Simulation summary

cubic PdTl₂Cl₆ [Fm3̄m] / hybrid DFT (HSE06) / calculated band gap: 1.71 eV
monoclinic MoHf₂Li₁₀N₈ [P2₁/m] / hybrid DFT (HSE06) / calculated band gap: 3.17 eV